Calculated properties

rhombohedral ordered Cd$_{0.75}$Hg$_{0.25}$Te (#160), arsenic atom occupying a tellurium lattice site (site 1 of 4), 1 in every 16 substituted | PBE+D3(BJ) (remark: doubtful) | net spin moment of the cell 0.001 μB | largest spin moment on one atom 0.000 μB
orthorhombic Ni$_{4}$Fe (#71) | MEAM (force field) (remark: without LO-TO splitting) | highest zone-center phonon frequency 312 cm⁻¹